Calculated properties

Within PBE+D3(BJ), Pt2SSe3 in #11 (-1.5% uniaxial strain along [001], other dimensions held) is found to have a mean distance to the nearest neighbour of 2.453 Å, a shortest distance from Pt to its first shell of neighbours of 2.397 Å and a longest distance from Pt to its first shell of neighbours of 2.521 Å. Within GGA-PBE, NbMoN2 in #164 is found to have a volume of 10.4 Å³ per atom. Y3C2Br in P-3m1 (-1.5% biaxial strain in the (0001) plane) was studied in GGA-PBEsol (remark: doubtful: so small a gap may close between the k-points), where its theoretical band gap equals 0.06 eV. Sn2GaTaO6 in #123 was studied in GGA-PBE (remark: doubtful), where its mean electron mass equals 0.43 electron masses. Within GGA-PBE, CdZnGa4O8 in #12 is found to have a shortest distance from Zn to its first shell of neighbours of 2.106 Å and a longest distance from Zn to its first shell of neighbours of 2.191 Å. Within PBE+D3(BJ), AlGa3N4 in P-6m2 is found to have a density of 3.967 g/cm³, a mean distance to the nearest neighbour of 1.836 Å, a lattice constant a of 3.180 Å, a lattice constant c of 13.96 Å and a mean distance from the Ga site to its 3 nearest neighbours of 1.836 Å. GaBP2 in #160 was studied in vdW-DF-C09, where its elastic constant C13 equals 48.71 GPa, its elastic constant C33 equals 270.2 GPa, its elastic constant C44 equals 69.72 GPa, its Poisson's ratio (Hill average) equals 0.211, its Vickers hardness (empirical estimate) equals 11.77 GPa and its longitudinal speed of sound in a polycrystal equals 7.591 km/s. Within r²SCAN, In3GaAsSb3 in #38 is found to have a volume of 31.9 Å³ per atom.